Calculated properties

Task: estimate the GGA-PBEsol result for triclinic BaNi₃Ga₂(100) in P-1 (8.2 Å film).
Answer: surface energy 1.23 J/m²

Q: What does LDA give for cubic TcSi in P2₁3?
A: The density of states within about 0.4 eV of the Fermi level is 0.689 states/eV per atom.